First-principles data

## CH3C(O)CHC(O)CO/Cu(111)
rev-vdW-DF2 results
shortest interfacial O–Cu bond, adsorbate O to surface Cu: 2.03 Å
shortest interfacial C–Cu bond, adsorbate C to surface Cu: 1.98 Å
longest C-C bond length in the adsorbate: 1.54 Å
largest C-O bond length inside the adsorbate: 1.27 Å